{"formula": "iridium selenide IrSe2", "sg": "Pnma, no. 62", "case": "In atom occupying an Ir lattice site (site 2 of 2), on 1 of 16 sublattice sites", "experiment": "undoped IrSe2 (Pnma): optical gap 1.0 eV (298 K, approximate)", "xc": "HSE06 hybrid DFT", "calculated widest gap near the Fermi level [eV]": 0.787, "calculated gap between filled and empty levels [eV]": 0.787}
{"formula": "Pt3Si", "sg": "C2/m", "case": "(110) surface, 4.5 Å film", "xc": "DFT (PBEsol)", "density of states within about 0.2 eV of the Fermi level [states/eV per atom]": 0.546}
{"formula": "intermetallic Ca3Mg2In3(0 1 0) slab", "sg": "Immm, no. 71", "case": "4.9 Å thick film", "xc": "r2SCAN meta-GGA", "remark": "doubtful", "density of states within about 0.2 eV of the Fermi level [states/eV per atom]": 0.347}
{"formula": "intermetallic Ti2AgCu3", "sg": "P3m1, no. 156", "case": "Zn atom occupying an Ag lattice site, on 1 of 9 sublattice sites", "xc": "PET-MAD-S 1.6 (machine-learned potential)", "substitution energy [eV]": -0.40}
{"formula": "Ge2Si3C3", "sg": "Amm2, no. 38", "case": "neutral Ge self-interstitial, 32-atom supercell", "xc": "DFT (PBEsol)", "density of states within about 0.4 eV of the Fermi level [states/eV per atom]": 0.173}
{"formula": "tantalum vanadium carbide Ta5VC3", "sg": "P3m1, no. 156", "case": "neutral missing vanadium atom, 36-atom supercell, elemental reference states", "xc": "HSE06 hybrid DFT", "remark": "doubtful: it includes the strain energy of another functional's geometry", "defect formation energy [eV]": 5.00}
{"formula": "chromium palladium telluride CrPd14Te", "sg": "P4/mmm, no. 123", "case": "neutral missing Pd atom (site 4 of 5), 32-atom supercell, elemental reference states", "xc": "MACE-MPA-0 (machine-learned potential)", "defect formation energy [eV]": 0.75}
{"formula": "GeO2(1 0 0) slab", "sg": "Pnma, no. 62", "case": "7.2 Å thick film", "xc": "revTPSS", "ionization potential [eV]": 6.50}